Computed values

rutile (titanium dioxide), +0.75% (001) biaxial strain
functional: PET-OMat-S (machine-learned potential)
E$_{strain}$: 1.298 meV per atom
average in-plane stress (tensile positive): 2.519 GPa

Zn$_{4}$Ta$_{2}$O$_{9}$ (P$\bar{3}$c1), +2% (10$\bar{1}$0) biaxial strain
functional: SevenNet-l3i5+D3(BJ) (machine-learned potential)
E$_{strain}$: 5.894 meV per atom
average in-plane stress (tensile positive): 4.188 GPa

α-B (R-3m), -1.5% uniaxial strain along [1-100]
functional: DFT (PBEsol)
E$_{strain}$: 2.275 meV per atom
uniaxial stress σ (positive in tension): -6.632 GPa

Cd$_{6}$ZnS$_{7}$ (I$\bar{4}$m2), -3% (110) biaxial strain
functional: PET-OMat-S+D3(BJ) (machine-learned potential)
E$_{strain}$: 7.476 meV per atom
average in-plane stress (tensile positive): -1.660 GPa

epsilon-cobalt monosilicide, -4.5% (001) biaxial strain
functional: WC
E$_{strain}$: 64.43 meV per atom

KNaAl$_{2}$Te$_{4}$ (I422), -3% uniaxial strain parallel to [001]
functional: DFT (PBEsol)
E$_{strain}$: 5.606 meV per atom
uniaxial stress σ (positive in tension): -2.018 GPa

GaAlN2 (Pm), +1.2% biaxial strain in the (010) plane
functional: DFT (PBEsol)
E$_{strain}$: 3.754 meV per atom
average in-plane stress (tensile positive): 4.692 GPa

Sn$_{3}$GeSi$_{2}$ (P3m1), -1% (10$\bar{1}$0) biaxial strain
functional: DFT (PBE)
E$_{strain}$: 2.206 meV per atom
average in-plane stress (tensile positive): -1.159 GPa